Relaxed structures from a DFT study of these cases:
- an O vacancy with added F near the interface of SiO2 on Si(001) (model 2)
- an O vacancy near the interface of SiO2 on Si(001) (model 2)

They can include metastable forms and reference structures, such as a clean host or a free molecule. Learned potentials proposed many of the starting structures, and made any amorphous part.

A periodic cell (FH6O83Si167, charge +1), relaxed in r2SCAN:
257
Lattice="12.1738 0 0 0 12.1738 0 0.0833 -0.0539 29.9199" pbc="T T T"
H 12.127 8.182 0.059
Si 9.068 6.952 0.209
Si 7.028 10.749 0.54
Si 4.107 5.249 0.667
O 7.852 7.938 0.662
Si 0.934 0.41 0.816
O 8.601 5.58 0.932
H 3.524 1.231 1.123
Si 10.06 3.011 1.091
O 3.862 6.8 1.059
Si 11.164 7.757 1.09
O 2.043 11.424 1.143
Si 4.909 1.76 1.219
Si 0.024 4.098 1.217
Si 10.909 11.645 1.258
Si 7.315 8.844 1.938
O 2.984 9.101 1.889
Si 6.146 0.055 2.212
Si 8.732 4.592 2.231
Si 1.131 2.336 2.297
Si 4.735 3.759 2.37
Si 3.538 7.65 2.414
Si 9.919 1.152 2.482
Si 12.052 6.068 2.462
Si 10.992 9.656 2.464
Si 2.511 10.566 2.454
Si 6.736 4.272 3.534
Si 5.586 8 3.505
Si 7.927 0.662 3.635
Si 9.03 9.188 3.619
Si 4.352 11.498 3.614
Si 2.955 3.005 3.679
Si 1.793 6.675 3.703
Si 10.272 5.458 3.82
Si 0.633 10.223 3.828
Si 11.645 1.813 3.874
Si 6.127 6.126 4.895
Si 3.675 1.164 4.974
Si 7.305 2.478 4.99
Si 2.389 4.838 5.05
Si 9.636 7.35 5.043
Si 4.936 9.714 5.014
Si 8.489 10.993 5.016
Si 0.046 12.107 5.128
Si 10.969 3.655 5.157
Si 1.219 8.43 5.167
Si 5.484 1.829 6.349
Si 4.288 5.478 6.307
Si 1.892 0.563 6.416
Si 9.108 3.033 6.425
Si 7.853 6.703 6.403
Si 11.498 7.887 6.431
Si 3.101 9.093 6.402
Si 6.701 10.359 6.404
Si 10.332 11.54 6.402
Si 0.615 4.27 6.485
Si 6.093 0.011 7.739
Si 4.879 3.658 7.716
Si 3.678 7.27 7.744
Si 9.735 1.192 7.761
Si 1.247 2.398 7.77
Si 8.496 4.873 7.764
Si 12.139 6.088 7.816
Si 7.276 8.53 7.767
Si 10.934 9.728 7.779
Si 2.481 10.919 7.772
Si 7.918 0.583 9.112
Si 11.581 1.777 9.117
Si 3.064 3.035 9.115
Si 6.684 4.248 9.126
Si 1.83 6.713 9.118
Si 5.461 7.916 9.132
Si 9.105 9.12 9.123
Si 0.618 10.333 9.111
Si 4.289 11.57 9.121
Si 10.315 5.46 9.152
Si 3.664 1.201 10.493
Si 7.285 2.389 10.467
Si 10.939 3.597 10.462
Si 2.44 4.873 10.453
Si 6.093 6.098 10.477
Si 9.72 7.315 10.486
Si 1.224 8.535 10.501
Si 4.867 9.755 10.491
Si 8.523 10.945 10.492
Si 12.192 12.132 10.509
Si 9.115 2.957 11.815
Si 0.6 4.245 11.783
Si 4.267 5.48 11.819
Si 11.54 7.942 11.844
Si 6.692 10.369 11.844
Si 1.855 0.561 11.876
Si 5.48 1.786 11.868
Si 7.906 6.729 11.851
Si 3.039 9.187 11.865
Si 10.361 11.505 11.87
Si 1.246 2.439 13.138
Si 8.487 4.82 13.091
Si 12.121 6.072 13.114
Si 3.687 7.338 13.14
Si 9.704 1.132 13.216
Si 4.902 3.654 13.174
Si 7.34 8.597 13.219
Si 10.977 9.718 13.319
Si 6.031 12.125 13.268
Si 2.43 10.941 13.354
Si 10.273 5.427 14.448
Si 1.79 6.741 14.37
Si 11.6 1.786 14.45
Si 3.083 3.018 14.5
Si 6.735 4.258 14.534
Si 5.51 7.958 14.518
Si 7.865 0.513 14.605
Si 9.125 9.186 14.699
Si 0.587 10.352 14.767
Si 4.265 11.497 14.756
Si 2.578 4.996 15.666
Si 10.93 3.595 15.77
Si 6.337 6.193 15.814
Si 9.359 7.107 15.824
Si 7.395 2.438 15.86
Si 12.141 0.142 16.03
Si 3.671 1.275 15.977
Si 1.189 8.356 15.979
Si 4.861 9.569 16.124
Si 8.479 10.986 16.172
O 7.86 6.647 16.434
Si 0.682 4.318 16.843
Si 4.227 6.025 17.055
Si 11.422 7.395 17.054
Si 5.571 1.975 17.216
Si 9.338 2.592 17.209
Si 10.095 0.275 17.262
Si 3.231 8.221 17.322
Si 1.805 0.862 17.358
F 12.148 5.819 17.564
Si 6.745 9.945 17.556
O 5.316 3.319 18.099
H 2.174 11.899 18.238
O 6.035 0.836 18.267
Si 1.474 2.938 18.536
O 11.318 7.878 18.582
O 9.14 3.371 18.66
Si 4.268 4.384 18.718
O 3.006 8.524 18.92
O 2.883 3.59 19.039
Si 6.019 11.591 19.032
O 10.046 10.105 19.058
Si 7.259 8.382 19.374
Si 10.522 11.621 19.394
O 6.252 7.094 19.493
O 8.823 7.865 19.466
Si 10.26 8.602 19.57
O 4.526 11.357 19.622
O 0.445 2.942 19.779
O 12.088 11.692 19.853
O 4.859 4.924 20.118
Si 8.903 3.177 20.261
O 7.059 11.658 20.275
O 7.918 1.923 20.49
Si 2.95 8.328 20.534
H 7.007 9.186 20.589
Si 5.384 6.349 20.67
O 9.644 12.128 20.657
O 2.344 0.028 20.809
Si 8.132 0.416 21.038
O 10.312 2.84 20.971
O 8.243 4.468 20.983
O 4.084 7.264 21.012
O 1.451 7.903 20.961
O 10.996 8.67 20.989
Si 3.669 11.271 20.989
Si 11.897 2.741 21.212
O 3.253 9.737 21.241
Si 0.769 12.093 21.186
O 0.192 1.306 21.775
O 11.715 6.369 21.807
Si 12.209 7.903 21.752
O 6.326 5.986 21.938
O 4.579 11.733 22.229
O 0.131 3.852 22.286
Si 7.348 4.772 22.319
O 0.657 10.955 22.296
H 7.956 0.316 22.486
O 6.589 3.401 22.752
Si 12.017 5.283 22.958
O 0.122 8.62 23.206
O 8.259 5.215 23.584
Si 12.225 10.202 23.579
O 1.162 5.788 23.714
Si 4.604 0.012 23.779
O 4.961 1.579 23.767
O 10.714 10.746 23.789
O 10.822 5.292 24.023
Si 6.118 2.637 24.107
O 3.142 11.906 24.413
Si 9.433 4.78 24.623
O 5.715 11.4 24.63
O 9.555 3.166 24.726
O 7.338 1.839 24.828
O 8.21 10.641 24.767
O 0.966 10.496 24.884
O 3.248 5.213 25.006
O 5.616 6.353 24.958
O 6.326 8.88 24.951
Si 9.73 11.092 25.03
O 5.51 3.747 25.095
O 9.675 0.533 25.236
Si 1.665 5.402 25.189
Si 8.841 1.909 25.445
Si 6.732 10.39 25.352
Si 4.752 5.098 25.505
Si 2.394 10.977 25.498
O 0.98 3.977 25.599
Si 6.054 7.603 25.885
O 3.318 9.706 25.882
O 9.207 5.451 26.079
O 1.293 6.619 26.195
O 10.311 10.171 26.222
O 2.924 2.467 26.541
O 7.389 7.249 26.724
O 0.459 1.556 26.812
Si 1.385 2.91 26.76
O 4.863 7.908 26.934
O 2.161 11.759 26.89
O 8.77 2.232 27.024
O 6.679 10.538 26.983
O 4.731 5.163 27.121
H 3.627 2.633 27.178
Si 8.282 6.024 27.279
Si 3.736 8.996 27.288
O 12.024 8.5 27.493
Si 1.099 7.43 27.587
Si 11.133 9.871 27.57
Si 0.906 0.232 27.67
O 7.307 4.814 27.764
O 12.01 11.209 27.846
O 2.431 8.296 27.933
O 5.434 2.918 28.081
O 1.149 3.692 28.139
Si 5.772 4.51 28.156
O 5.508 0.295 28.264
O 4.42 10.056 28.319
Si 5.835 10.868 28.357
O 9.283 0.15 28.494
Si 8.876 1.719 28.537
O 9.158 6.59 28.523
O 0.922 6.278 28.731
O 10.009 9.785 28.761
Si 5.865 1.675 29.042
O 1.271 0.746 29.167
O 7.458 1.819 29.302
Si 1.313 4.786 29.294
O 9.88 2.646 29.401
O 5.494 5.125 29.616
Si 9.394 11.092 29.581
O 2.882 4.718 29.754

A periodic cell (FH6O83Si167, charge -1), relaxed in r2SCAN:
257
Lattice="12.1738 0 0 0 12.1738 0 0.0833 -0.0539 29.9199" pbc="T T T"
H 12.107 8.186 0.054
Si 9.054 6.952 0.203
Si 7.012 10.749 0.542
Si 4.089 5.251 0.666
O 7.837 7.936 0.659
Si 0.922 0.411 0.811
O 8.591 5.577 0.921
H 3.512 1.236 1.116
Si 10.042 3.012 1.089
O 3.843 6.802 1.055
Si 11.148 7.76 1.09
O 2.03 11.425 1.14
Si 4.897 1.763 1.22
Si 0.005 4.101 1.222
Si 10.895 11.647 1.255
Si 7.302 8.843 1.94
O 2.97 9.105 1.882
Si 6.131 0.056 2.214
Si 8.718 4.597 2.231
Si 1.118 2.338 2.295
Si 4.722 3.763 2.369
Si 3.523 7.654 2.414
Si 9.905 1.153 2.479
Si 12.039 6.074 2.463
Si 10.977 9.66 2.464
Si 2.497 10.569 2.455
Si 6.723 4.281 3.535
Si 5.571 8.005 3.506
Si 7.914 0.667 3.637
Si 9.015 9.194 3.621
Si 4.336 11.502 3.617
Si 2.941 3.011 3.68
Si 1.779 6.683 3.706
Si 10.256 5.466 3.821
Si 0.62 10.229 3.829
Si 11.63 1.818 3.874
Si 6.113 6.133 4.9
Si 3.662 1.171 4.978
Si 7.293 2.485 4.991
Si 9.622 7.357 5.047
Si 4.922 9.72 5.017
Si 8.475 11 5.02
Si 2.375 4.845 5.052
Si 0.031 12.113 5.132
Si 10.955 3.662 5.158
Si 1.205 8.438 5.171
Si 4.274 5.487 6.312
Si 1.878 0.571 6.421
Si 5.471 1.838 6.353
Si 9.095 3.043 6.429
Si 7.839 6.713 6.409
Si 11.484 7.897 6.437
Si 3.087 9.102 6.407
Si 6.686 10.367 6.408
Si 10.317 11.549 6.409
Si 0.6 4.278 6.488
Si 6.079 0.02 7.743
Si 4.865 3.667 7.721
Si 3.664 7.281 7.75
Si 9.72 1.204 7.769
Si 1.234 2.407 7.775
Si 8.483 4.882 7.77
Si 12.126 6.098 7.821
Si 7.264 8.541 7.774
Si 10.92 9.738 7.787
Si 2.467 10.929 7.78
Si 7.901 0.594 9.119
Si 11.568 1.789 9.125
Si 3.051 3.047 9.122
Si 6.669 4.26 9.132
Si 1.817 6.726 9.126
Si 5.449 7.927 9.139
Si 9.091 9.133 9.135
Si 0.604 10.343 9.12
Si 4.275 11.585 9.128
Si 10.303 5.471 9.159
Si 3.645 1.214 10.505
Si 7.265 2.4 10.474
Si 10.931 3.612 10.471
Si 2.427 4.886 10.46
Si 6.084 6.111 10.486
Si 9.71 7.327 10.496
Si 1.209 8.547 10.513
Si 4.856 9.77 10.497
Si 8.515 10.962 10.505
Si 12.179 12.144 10.518
Si 9.099 2.967 11.812
Si 0.591 4.267 11.796
Si 4.254 5.501 11.825
Si 1.834 0.58 11.891
Si 5.457 1.811 11.883
Si 7.9 6.735 11.862
Si 11.528 7.946 11.861
Si 3.029 9.203 11.872
Si 6.68 10.383 11.852
Si 10.353 11.522 11.889
Si 8.495 4.825 13.097
Si 12.105 6.081 13.143
Si 9.716 1.166 13.227
Si 1.222 2.458 13.154
Si 4.872 3.681 13.195
Si 3.663 7.354 13.15
Si 7.339 8.611 13.225
Si 10.968 9.728 13.331
Si 6.013 12.143 13.273
Si 2.406 10.952 13.362
Si 1.778 6.764 14.398
Si 11.572 1.882 14.494
Si 3.041 3.079 14.522
Si 6.731 4.271 14.528
Si 10.275 5.382 14.477
Si 5.503 7.966 14.508
Si 7.863 0.53 14.589
Si 9.127 9.158 14.712
Si 0.582 10.335 14.789
Si 4.241 11.526 14.761
Si 2.474 5.01 15.726
Si 6.343 6.206 15.815
Si 9.402 7.088 15.849
Si 7.42 2.451 15.852
Si 11.129 3.706 15.909
Si 12.137 0.163 15.972
Si 3.647 1.322 15.969
Si 1.092 8.325 16.037
Si 4.818 9.574 16.106
Si 8.48 10.991 16.144
O 7.864 6.653 16.427
Si 4.218 6.043 17.006
Si 9.406 2.641 17.147
Si 11.483 7.006 17.114
Si 10.099 0.295 17.204
Si 5.574 2.01 17.192
Si 1.723 1.031 17.299
Si 0.66 4.973 17.271
Si 3.183 8.211 17.301
Si 6.713 9.976 17.515
O 5.377 3.382 18.046
H 2.095 -0.019 18.282
O 5.99 0.878 18.28
Si 1.418 3.127 18.482
F 1.472 5.97 18.461
O 9.138 3.342 18.642
Si 4.269 4.402 18.658
O 11.254 7.482 18.675
O 10.407 9.983 18.803
O 3.031 8.56 18.907
O 2.942 3.521 18.962
Si 5.978 11.611 18.995
Si 10.606 11.531 19.262
Si 7.222 8.437 19.35
O 6.292 7.087 19.465
O 8.8 8.027 19.49
Si 10.342 8.521 19.48
O 4.491 11.361 19.602
O 12.122 11.753 19.829
O 0.573 2.885 19.856
O 4.857 4.926 20.077
Si 8.945 3.116 20.23
O 6.994 11.644 20.263
O 8.016 1.826 20.488
Si 2.965 8.32 20.506
O 9.617 11.866 20.515
Si 5.399 6.343 20.617
H 6.869 9.207 20.564
O 2.353 0.034 20.863
O 10.362 2.805 20.933
O 11.023 8.681 20.936
Si 8.18 0.292 20.968
O 8.261 4.387 20.978
O 4.118 7.273 20.991
O 1.479 7.895 20.98
Si 3.666 11.259 20.98
Si 11.94 2.721 21.223
O 3.257 9.726 21.242
Si 0.769 12.106 21.184
Si 12.211 7.898 21.708
O 0.184 1.286 21.842
O 11.706 6.366 21.797
O 6.341 5.955 21.894
O 4.594 11.708 22.225
O 0.106 3.837 22.326
Si 7.343 4.733 22.276
O 0.628 10.932 22.264
H 8.073 0.177 22.426
O 6.564 3.375 22.728
Si 11.998 5.286 22.946
O 0.091 8.601 23.184
Si 12.204 10.181 23.541
O 8.235 5.175 23.567
O 1.139 5.79 23.721
Si 4.593 -0.004 23.763
O 4.943 1.566 23.778
O 10.696 10.734 23.781
O 10.802 5.31 24.021
Si 6.105 2.625 24.087
O 3.129 11.89 24.397
Si 9.416 4.774 24.603
O 5.695 11.397 24.647
O 9.561 3.162 24.732
O 7.332 1.84 24.816
O 8.194 10.634 24.773
O 0.945 10.48 24.857
O 3.231 5.197 25.006
O 5.594 6.353 24.951
O 6.309 8.877 24.958
Si 9.718 11.085 25.017
O 5.501 3.741 25.08
O 9.663 0.526 25.235
Si 1.647 5.398 25.185
Si 8.832 1.905 25.434
Si 6.718 10.388 25.354
Si 4.74 5.088 25.489
Si 2.367 10.963 25.471
O 0.965 3.976 25.611
Si 6.031 7.597 25.883
O 3.291 9.695 25.875
O 9.176 5.447 26.063
O 1.29 6.615 26.201
O 10.294 10.168 26.218
O 2.901 2.447 26.569
O 7.36 7.239 26.729
O 0.438 1.553 26.814
Si 1.365 2.908 26.769
O 4.838 7.903 26.932
O 2.133 11.748 26.865
O 8.754 2.225 27.017
O 6.669 10.531 26.988
O 4.722 5.155 27.108
H 3.614 2.659 27.181
Si 8.264 6.017 27.271
Si 3.714 8.997 27.282
O 12.007 8.497 27.49
Si 1.083 7.428 27.587
Si 11.115 9.869 27.565
Si 0.891 0.225 27.661
O 7.295 4.806 27.768
O 11.992 11.205 27.844
O 2.412 8.299 27.938
O 5.415 2.916 28.081
O 1.123 3.689 28.148
Si 5.757 4.508 28.151
O 5.493 0.293 28.262
O 4.402 10.058 28.309
Si 5.822 10.865 28.358
O 9.27 0.151 28.493
Si 8.862 1.72 28.531
O 9.142 6.588 28.514
O 0.903 6.277 28.732
O 9.991 9.784 28.756
Si 5.849 1.673 29.043
O 1.266 0.735 29.157
O 7.443 1.82 29.294
Si 1.293 4.786 29.3
O 9.862 2.65 29.396
O 5.472 5.131 29.606
Si 9.379 11.092 29.581
O 2.866 4.721 29.747

A periodic cell (FH6O83Si167, net moment 1 μB), relaxed in r2SCAN:
257
Lattice="12.1738 0 0 0 12.1738 0 0.0833 -0.0539 29.9199" pbc="T T T"
H 12.12 8.189 0.053
Si 9.065 6.96 0.202
Si 7.024 10.756 0.538
Si 4.104 5.256 0.663
O 7.847 7.942 0.659
Si 0.929 0.417 0.814
O 8.6 5.583 0.917
H 3.52 1.241 1.113
Si 10.055 3.018 1.085
O 3.855 6.806 1.053
Si 11.159 7.765 1.087
O 2.038 11.431 1.14
Si 4.906 1.768 1.215
Si 0.018 4.107 1.216
Si 10.904 11.653 1.256
Si 7.31 8.85 1.936
O 2.978 9.108 1.881
Si 6.139 0.062 2.21
Si 8.727 4.602 2.225
Si 1.126 2.344 2.294
Si 4.73 3.767 2.367
Si 3.533 7.658 2.409
Si 9.911 1.16 2.475
Si 12.047 6.078 2.459
Si 10.986 9.664 2.462
Si 2.505 10.572 2.452
Si 6.731 4.285 3.53
Si 5.58 8.01 3.502
Si 7.92 0.673 3.632
Si 9.024 9.199 3.618
Si 4.344 11.506 3.612
Si 2.949 3.015 3.676
Si 1.788 6.686 3.7
Si 10.264 5.471 3.816
Si 0.627 10.233 3.825
Si 11.635 1.824 3.869
Si 6.122 6.138 4.894
Si 3.667 1.174 4.972
Si 7.298 2.49 4.987
Si 2.383 4.848 5.047
Si 9.629 7.361 5.042
Si 4.929 9.723 5.013
Si 8.48 11.005 5.015
Si 0.035 12.119 5.123
Si 10.961 3.668 5.153
Si 1.212 8.44 5.165
Si 5.475 1.841 6.347
Si 4.282 5.49 6.304
Si 1.879 0.578 6.41
Si 9.1 3.048 6.422
Si 7.848 6.717 6.404
Si 11.491 7.899 6.431
Si 3.092 9.105 6.4
Si 6.692 10.371 6.403
Si 10.324 11.553 6.401
Si 0.606 4.283 6.481
Si 6.083 0.024 7.737
Si 4.87 3.671 7.714
Si 3.669 7.281 7.742
Si 9.728 1.209 7.759
Si 1.238 2.413 7.768
Si 8.489 4.885 7.764
Si 12.131 6.1 7.815
Si 7.27 8.544 7.769
Si 10.925 9.742 7.778
Si 2.465 10.935 7.764
Si 7.91 0.598 9.108
Si 11.573 1.796 9.118
Si 3.054 3.056 9.113
Si 6.675 4.259 9.125
Si 1.822 6.727 9.119
Si 5.453 7.926 9.129
Si 9.1 9.138 9.128
Si 0.607 10.348 9.111
Si 4.269 11.591 9.11
Si 10.308 5.473 9.154
Si 3.655 1.224 10.489
Si 7.281 2.401 10.468
Si 10.934 3.615 10.471
Si 2.426 4.889 10.461
Si 6.082 6.105 10.477
Si 9.712 7.328 10.488
Si 1.21 8.549 10.501
Si 4.842 9.772 10.47
Si 8.522 10.968 10.495
Si 12.186 12.152 10.507
Si 9.108 2.972 11.821
Si 0.587 4.271 11.802
Si 4.254 5.495 11.824
Si 7.895 6.737 11.845
Si 11.529 7.953 11.849
Si 6.663 10.392 11.808
Si 1.847 0.59 11.872
Si 5.474 1.805 11.865
Si 3.026 9.201 11.858
Si 10.363 11.535 11.881
Si 8.491 4.836 13.098
Si 12.099 6.093 13.144
Si 3.65 7.349 13.144
Si 9.725 1.167 13.239
Si 1.24 2.462 13.152
Si 4.894 3.667 13.18
Si 7.299 8.621 13.169
Si 10.972 9.736 13.315
Si 2.422 10.966 13.333
Si 6.031 12.137 13.254
Si 1.77 6.75 14.407
Si 11.607 1.857 14.506
Si 3.079 3.039 14.511
Si 6.731 4.276 14.533
Si 10.253 5.446 14.488
Si 5.488 7.969 14.495
Si 7.869 0.52 14.593
Si 9.075 9.204 14.635
Si 4.266 11.508 14.738
Si 0.599 10.361 14.754
Si 2.545 4.99 15.694
Si 7.41 2.446 15.84
Si 6.31 6.214 15.81
Si 9.303 7.164 15.777
Si 10.978 3.678 15.864
Si 12.152 0.144 16.018
Si 3.679 1.276 15.97
Si 1.154 8.382 15.997
Si 4.843 9.573 16.11
Si 8.486 10.98 16.151
O 7.82 6.696 16.429
Si 0.719 4.38 17.026
Si 11.208 7.917 16.96
Si 4.205 6.026 17.053
Si 10.103 0.269 17.247
Si 5.591 1.988 17.198
Si 9.348 2.599 17.201
Si 3.205 8.224 17.314
Si 1.839 0.769 17.359
Si 6.735 9.956 17.536
F 0.354 5.634 17.998
O 5.375 3.356 18.059
H 2.224 11.744 18.149
O 6.044 0.864 18.275
Si 1.539 2.822 18.524
O 11.195 7.792 18.593
O 9.093 3.343 18.664
Si 4.282 4.363 18.703
O 3.015 8.539 18.919
O 2.955 3.479 19.029
Si 6.029 11.607 19.015
O 10.042 10.095 19.087
Si 7.188 8.406 19.387
Si 10.53 11.61 19.381
O 6.221 7.083 19.474
O 8.742 7.922 19.593
Si 10.219 8.583 19.603
O 4.54 11.38 19.624
O 0.532 2.837 19.799
O 12.096 11.685 19.848
O 4.854 4.903 20.116
Si 8.915 3.17 20.267
O 7.083 11.661 20.251
Si 2.954 8.329 20.527
O 7.933 1.927 20.561
H 6.82 9.207 20.577
O 9.665 -0.034 20.651
Si 5.368 6.335 20.655
O 2.344 0.021 20.818
O 10.35 2.851 20.933
Si 8.151 0.399 21.04
O 8.265 4.464 20.998
O 4.07 7.247 21.014
O 1.454 7.922 20.968
O 10.988 8.658 21.01
Si 3.677 11.273 20.983
Si 11.928 2.709 21.201
O 3.279 9.734 21.238
Si 0.767 12.079 21.186
Si 12.21 7.893 21.747
O 0.172 1.271 21.81
O 11.731 6.354 21.798
O 6.323 5.983 21.924
O 4.581 11.737 22.23
O 0.153 3.83 22.277
Si 7.348 4.776 22.312
O 0.662 10.925 22.287
H 7.969 0.249 22.486
O 6.583 3.41 22.756
Si 12.026 5.261 22.938
O 0.119 8.599 23.214
O 8.249 5.222 23.589
Si 12.226 10.182 23.57
O 1.162 5.772 23.712
Si 4.601 0.017 23.776
O 4.953 1.586 23.774
O 10.717 10.737 23.787
O 10.824 5.273 24.001
Si 6.115 2.641 24.104
O 3.14 11.908 24.413
Si 9.433 4.78 24.61
O 5.713 11.408 24.634
O 9.549 3.165 24.721
O 7.333 1.838 24.826
O 8.209 10.638 24.767
O 6.319 8.886 24.948
O 0.965 10.487 24.879
O 3.243 5.203 25.016
O 5.604 6.36 24.952
Si 9.73 11.09 25.022
O 5.511 3.749 25.102
O 9.672 0.532 25.229
Si 1.659 5.396 25.188
Si 6.729 10.396 25.349
Si 8.836 1.907 25.438
Si 4.751 5.1 25.504
Si 2.39 10.974 25.491
O 0.976 3.973 25.607
Si 6.051 7.606 25.878
O 3.319 9.706 25.877
O 9.217 5.452 26.072
O 1.289 6.618 26.191
O 10.308 10.174 26.221
O 2.917 2.453 26.563
O 7.391 7.247 26.707
O 0.455 1.553 26.812
Si 1.38 2.908 26.768
O 4.868 7.913 26.936
O 2.155 11.752 26.885
O 8.769 2.231 27.017
O 6.677 10.54 26.981
O 4.736 5.172 27.121
H 3.627 2.659 27.181
Si 8.287 6.026 27.267
Si 3.736 9 27.284
O 12.022 8.502 27.49
Si 1.096 7.431 27.582
Si 11.129 9.872 27.568
Si 0.904 0.229 27.668
O 7.312 4.82 27.761
O 12.007 11.208 27.848
O 2.43 8.297 27.925
O 5.436 2.926 28.079
O 1.139 3.691 28.145
Si 5.777 4.518 28.154
O 5.505 0.301 28.259
O 4.417 10.062 28.314
Si 5.833 10.874 28.355
O 9.283 0.154 28.49
Si 8.875 1.723 28.532
O 9.157 6.601 28.513
O 0.92 6.281 28.727
O 10.005 9.787 28.759
Si 5.863 1.68 29.039
O 1.27 0.747 29.163
O 7.457 1.822 29.296
Si 1.31 4.79 29.295
O 9.876 2.654 29.394
O 5.494 5.134 29.613
Si 9.391 11.096 29.579
O 2.883 4.724 29.744
